Calculated properties

Ca2NiPtIn4 (space group Amm2) | GGA-PBEsol | volume: 21.5 Å³ per atom